First-principles data

## Ti3Sb (No. 223)
r2SCAN results
mean Bader basin volume (Ti): 14.2 Å³
mean Bader basin volume (Sb): 28.8 Å³